First-principles data

Task: estimate the r2SCAN meta-GGA result for C15 GdIr2(111) surface (terminated by a half-occupied layer of Ir over Gd).
Answer: vacuum work function 3.2 eV

Q: What does r2SCAN with HSE06 band edges give for an oxygen-site vacancy (V_O) in SrNb4O11 (space group No. 182) (Wyckoff position 12i (0.06, 0.44, 0.65), at the chemical potential limit that most favours the defect) (remark: further charges may be stable)?
A: The formation energy at the VBM for charge state +2 is -5.43 eV and the formation energy at the VBM for charge state +1 is -1.57 eV.

Q: What does HSE06 hybrid DFT give for a defect pair of a substitutional nitrogen dopant and a substitutional phosphorus dopant (N_C–P_C) in cubic diamond (C)?
A: The magnetic moment (q = +2) is 0 μ_B, the magnetic moment (q = +1) is 1 μ_B and the magnetic moment (q = 0) is 0 μ_B.

Task: estimate the r2SCAN meta-GGA result for La2HfO5(001) surface (space group No. 62) (terminated by O over La).
Answer: E − E_VBM of occupied surface states 0.56 eV, unoccupied surface-state depth (Ec − Ess) 0.36 eV and mean of the two principal surface stresses (tension positive) 1.5 N/m